Calculated properties

* PtIn$_{6}$Ge$_{2}$O$_{9}$ (Fm-3m), platinum antisite on the indium site, Δμ at the growth limit of lowest defect ΔH$_{f}$: r2SCAN with HSE06 band edges formation energy at the VBM for charge state -2 7.06 eV, formation energy at the VBM for charge state -3 9.04 eV
* V3Si0.25Sb0.75 (Pm-3n), random alloy: r2SCAN meta-GGA E$_{form}$ -0.33 eV atom⁻¹
* SrVO$_{2}$(SeO$_{3}$)F (Pbca), hydrogen interstitial, Δμ at the growth limit of lowest defect ΔH$_{f}$: r2SCAN with HSE06 band edges (remark: further charges may be stable) formation energy (E$_{F}$ = E$_{g}$/2) 0.27 eV
* rock-salt SrTe (Fm-3m), nitrogen atom occupying a tellurium lattice site, Δμ at the growth limit of lowest defect ΔH$_{f}$: r2SCAN+rVV10 with HSE06 band edges (remark: further charges may be stable) formation energy (E$_{F}$ = E$_{g}$/2) 2.26 eV
* BaOsO$_{3}$(100) (Pm-3m), OsO$_{2}$-terminated, with BaO beneath and, on the other side, BaO-terminated, with OsO$_{2}$ beneath: r2SCAN meta-GGA mean surface excess energy per unit area 1.28 J/m2, mean direction-averaged surface stress (tensile positive) 8.8 N/m
* LaCuOTe(001) (P4/nmm), terminated by half a layer of Cu, with Te beneath: r2SCAN meta-GGA Δz of surface Cu (positive away from the slab center) -0.97 Å
* Ni$_{2}$RhTe$_{6}$(10-12) (P-31m), terminated by half a layer of Te, with half a layer of Te, Ni, half a layer of Te and Rh beneath: r2SCAN+rVV10 mean of the two principal surface stresses (tension positive) 0.6 N/m
* β-Sn$_{2}$P$_{2}$O$_{7}$(010), Sn-terminated, with O beneath, from the bulk band edges: HSE06 hybrid DFT EA 1.68 eV